Simulation summary

crystal  space group  case  method  result  observed
SnTe  F-43m  -  r²SCAN  crystal density 4.440 g/cc; avg. NN distance r_NN 3.104 Å; a-axis lattice constant 7.169 Å; closest interatomic contact involving tin 3.104 Å  SnTe (cubic, Fm-3m): density 6.45 g/cm³
orthorhombic ZrAg2BaTe4  Cmm2  at 2 GPa  HSE06@PBE  calculated minimum vertical band gap 2.091 eV  -